First-principles data

| formula | system | theory | remark | result |
|---|---|---|---|---|
| Mg/Mo co-substituted wurtzite GaN with cation-site fractions of 6.25% Mg and 2.08% Mo | no applied stress, one SQS realization with cell contents Ga44Mg3MoN48 | HSE06 | this method missed its lab check | calculated energy gap (counting any defect levels) 2.20 eV |
| P42/nmc tetragonal HfO2:(V,N), V on 6.25% of cation sites, N on 3.12% of anion sites | no applied stress, one SQS realization with cell contents Hf30V2O62N2 | PBEsol | not checked against measurements; the tetragonal cell is distorted, and is tetragonal only on average | calculated energy gap (counting any defect levels) 2.52 eV |
| Hf0.5Zr0.5O2:Sr (Pca2₁, 6.25% cation-site substitution, 3.12% of O sites vacant for charge balance) | σ = 0, Hf15Zr15Sr2O62 SQS (one configuration), lowest path found for P reversal of 32 f.u., no constraint on the path | HSE06 on r2SCAN+rVV10 geometries | - | calculated energy gap (at the transition state) 5.37 eV |
| perovskite SrTiO3 with 1 Al for Ti and 1 interstitial H in 4 formula units | lowest arrangement found, stress-free, space group P1 | DD-PBE0 on r2SCAN+rVV10 geometries | not checked against measurements | calculated energy gap 3.38 eV |
| monolayer PtSe2 on a polar monolayer of α-In2Se3-type Ga2S3 | 1×1 on 1×1 cells, the polar layer strained to fit, the polar layer's dipole towards PtSe2, which lies on its fourfold side | rev-vdW-DF2 | not checked against measurements | calculated energy gap 1.30 eV |
| 8-formula-unit perovskite SrHfO3 cell containing 2 Sc in place of Hf and 1 vacant O site | most stable of the arrangements considered, mechanically free, symmetry Pm | DD-PBE0 on r2SCAN+rVV10 geometries | not checked against measurements | calculated energy gap 5.09 eV |
| tetragonal P42/nmc Hf0.5Zr0.5O2 with Gd and Nb substituting 12.5% and 12.5% of the cations, respectively | no applied stress, one SQS realization with cell contents Hf12Zr12Gd4Nb4O64 | HSE06 | not checked against measurements; the tetragonal cell is distorted, and is tetragonal only on average; 4f levels left out | calculated energy gap (counting any defect levels) 4.95 eV |
| (Ca, Ge) co-doped layered hexagonal GaN with 16.7% Ca and 16.7% Ge on the cation sites, layers held flat | no applied stress, one SQS realization with cell contents Ga32Ca8Ge8N48 | HSE06 on r2SCAN+rVV10 geometries | this method missed its lab check | calculated energy gap (counting any defect levels) 1.91 eV |
| tetragonal P42/nmc HfO2 with Ti substituting 12.5% of the cations | polar-phase (001) in-plane lattice, ε∥ = -2%, this phase in its lowest-energy epitaxial orientation, single quasirandom Hf28Ti4O64 supercell | HSE06 on r2SCAN+rVV10 geometries | not checked against measurements; the tetragonal cell is distorted, and is tetragonal only on average | calculated energy gap (counting any defect levels) 5.00 eV |
| ferroelectric orthorhombic (Pca2_1) Hf0.5Zr0.5O2 with 1.56% uncompensated oxygen vacancies (per O site) | (111) layer biaxially strained by 0%, one Hf16Zr16O63 quasirandom cell, no configurational averaging | HSE06 on r2SCAN+rVV10 geometries | not checked against measurements | calculated energy gap (counting any defect levels) 2.41 eV |
| wurtzite AlN with 16.7% Sc on the cation sublattice, the Sc atoms filling neighboring basal planes in turn | no external stress, supercell composition Al40Sc8N48 | LDA | the same calculation in HSE06 missed its lab check | calculated energy gap (counting any defect levels) 3.50 eV |
| wurtzite Al0.75Sc0.25N with Ca on 2.08% of the cation sites and Hf on 2.08% of the cation sites | stress-free, one quasi-random Al34Sc12HfCaN48 cell | PBEsol | the same calculation in HSE06 missed its lab check | calculated energy gap (counting any defect levels) 3.32 eV |
| rutile TiO2 with 2 Al for Ti and 1 O vacancy in 8 formula units | lowest arrangement found, (101) film at +2% biaxial strain, space group P1 | HSE06 on r2SCAN+rVV10 geometries | not checked against measurements | calculated energy gap 3.77 eV |
| (Ca, Si) co-doped layered hexagonal GaN with 12.5% Ca and 12.5% Si on the cation sites, layers held flat | no applied stress, one SQS realization with cell contents Ga36Ca6Si6N48 | r2SCAN+rVV10 | the same calculation in HSE06 missed its lab check | calculated energy gap (counting any defect levels) 1.62 eV |
| monoclinic (P21/c) ZrO2 with Nb on 6.25% of the cation sites and N on 3.12% of the anion sites | stress-free, one quasi-random Zr30Nb2O62N2 cell | HSE06 | not checked against measurements | calculated energy gap (counting any defect levels) 4.52 eV |
| layer-ordered wurtzite ZnO with Mg on 50% of cation sites, all in every second (0001) cation layer | no external stress, supercell composition Zn24Mg24O48 | HSE06 | this method missed its lab check | calculated energy gap (counting any defect levels) 3.53 eV |
| non-polar orthorhombic (Pbcn) Hf0.5Zr0.5O2 with Ti on 3.12% of the cation sites | stress-free, one quasi-random Zr16Hf15TiO64 cell | HSE06 on r2SCAN+rVV10 geometries | not checked against measurements | calculated energy gap (counting any defect levels) 5.31 eV |
| (Ca + Ta)-doped rutile TiO2 (16-f.u. cell, Ti sites substituted with 1 Ca and 2 Ta) | space group P1, fully optimized lattice, most stable atomic arrangement found | r2SCAN+rVV10 | not checked against measurements; the rutile cell can't hold a distortion that may lower it | calculated energy gap 2.23 eV |
| wurtzite Al0.67Sc0.33N doped with 8.33% La on the cation sites | (0001) film with εxx = εyy = +1% in the film plane, one Al28Sc16La4N48 SQS supercell, all dipoles reversed together via the layered hexagonal structure | HSE06 on r2SCAN+rVV10 geometries | - | calculated energy gap (at the transition state) 2.14 eV |
| wurtzite GaN doped with 8.33% B on the cation sites | (0001) epitaxial film, -3% biaxial strain, alloy modeled by one Ga44B4N48 SQS, polarization reversal of 48 formula units along the lowest path found without constraints | HSE06 on r2SCAN+rVV10 geometries | - | calculated energy gap (at the transition state) 3.37 eV |
| ZrO2:Sb (Pca2₁, 6.25% cation-site substitution, 1.56% of O sites vacant for charge balance) | stress-free, one SQS (Zr30Sb2O63), homogeneous switching, polar layers become spacers and spacers become polar | HSE06 on r2SCAN+rVV10 geometries | - | calculated energy gap (at the transition state) 3.35 eV |
| (Al + Ta)-doped rutile TiO2 (8-f.u. cell, Ti sites substituted with 1 Al and 1 Ta) | most stable candidate in the search, 0% biaxially strained (110) layer with monoclinic Cm symmetry | HSE06 on r2SCAN+rVV10 geometries | not checked against measurements; for one orientation of the dopants | calculated energy gap 3.56 eV |
| monolayer SnSe2 on a polar monolayer of CuInP2Se6 | √3×√3 on 1×1 cells, rotated by 30°, the polar layer strained to fit, the polar layer's dipole towards SnSe2, which lies on its side with the Cu | HSE06 on r2SCAN+rVV10 geometries | not checked against measurements | calculated energy gap 1.26 eV |
| polar orthorhombic (Pca21) ZrO2 with 12.5% Ge on the cation sites, the dopants clustered on neighbouring sites | no external stress, supercell composition Zr28Ge4O64 | HSE06 | not checked against measurements | calculated energy gap (counting any defect levels) 5.39 eV |
| anatase TiO2:La,F (1 La replacing Ti, 1 F replacing O, 8-formula-unit cell) | most stable of the configurations tested, unstressed, monoclinic Cm | HSE06 on r2SCAN+rVV10 geometries | not checked against measurements; functionals give different space groups | calculated energy gap 3.74 eV |
| Mg/Ta co-doped zinc-blende AlN (25% Mg and 12.5% Ta, as fractions of cation sites) | no applied stress, one SQS realization with cell contents Al30Mg12Ta6N48 | HSE06 on r2SCAN+rVV10 geometries | this method missed its lab check | calculated energy gap (counting any defect levels) 2.24 eV |
| Ruddlesden-Popper Ca2ZrO4 | (001) film at +2% biaxial strain, space group Pbca | DD-PBE0 on r2SCAN+rVV10 geometries | not checked against measurements | calculated energy gap 6.07 eV |
| polar orthorhombic (Pca21) ZrO2 with N on 3.12% of the anion sites and F on 3.12% of the anion sites | stress-free, Zr32O60N2F2 cell | HSE06 | not checked against measurements | calculated energy gap (counting any defect levels) 5.25 eV |
| erbium-doped AlN, hexagonal BN-like polymorph with planarity enforced, 4.17% cation-site doping | no applied stress, one SQS realization with cell contents Al46Er2N48 | LDA | the same calculation in HSE06 missed its lab check; 4f levels left out | calculated energy gap (counting any defect levels) 3.33 eV |
| monoclinic P21/c Hf0.5Zr0.5O2 with 18.8% cation-site Gd doping and 4.69% of O sites vacant for charge compensation | no applied stress, one SQS realization with cell contents Hf13Zr13Gd6O61 | PBEsol | not checked against measurements; 4f levels left out | calculated energy gap (counting any defect levels) 3.70 eV |
| wurtzite AlN with Li on 4.17% of the cation sites and Ti on 8.33% of the cation sites | stress-free, one quasi-random Al42Ti4Li2N48 cell, lowest unconstrained path found for polarization reversal in 48 formula units | HSE06 on r2SCAN+rVV10 geometries | - | calculated energy gap (at the transition state) 3.56 eV |
| perovskite SrTiO3 with 1 Ba for Sr in 4 formula units | (110) film at +2% biaxial strain, space group Pm | HSE06 on r2SCAN+rVV10 geometries | not checked against measurements; for one orientation of the dopants | calculated energy gap 3.64 eV |